{"compound": "CdMnS2", "space_group": "Cm", "system": "+0.5% biaxial strain in the (100) plane", "method": "DFT (PBEsol)", "unit-cell edge length a [Å]": 6.803, "unit-cell parameter b [Å]": 4.028, "c lattice constant [Å]": 6.943, "density [g/cm³]": 4.283, "average nearest-neighbor distance ⟨dNN⟩ [Å]": 2.394, "minimum distance from Cd to its nearest neighbors [Å]": 2.501}
{"compound": "In4IrSc5", "space_group": "P4/mmm", "method": "r2SCAN meta-GGA", "unit-cell edge length a [Å]": 3.212, "c lattice constant [Å]": 20.60, "density [g/cm³]": 6.848, "average nearest-neighbor distance ⟨dNN⟩ [Å]": 3.020}
{"compound": "Pt2S3Se3Ta", "space_group": "Cm", "system": "+1.2% biaxial strain in the (100) plane", "method": "r2SCAN+D3(BJ)", "unit-cell edge length a [Å]": 12.82, "unit-cell parameter b [Å]": 3.595, "c lattice constant [Å]": 8.481, "density [g/cm³]": 8.006, "average nearest-neighbor distance ⟨dNN⟩ [Å]": 2.425, "minimum distance from Ta to its nearest neighbors [Å]": 2.329}
{"compound": "ordered In0.5Al0.5Se0.75Te0.25", "space_group": "Pm", "method": "rev-vdW-DF2", "unit-cell edge length a [Å]": 6.871, "unit-cell parameter b [Å]": 3.944, "c lattice constant [Å]": 8.801, "density [g/cm³]": 4.673, "average nearest-neighbor distance ⟨dNN⟩ [Å]": 2.532, "β (conventional cell) [deg]": 105.0}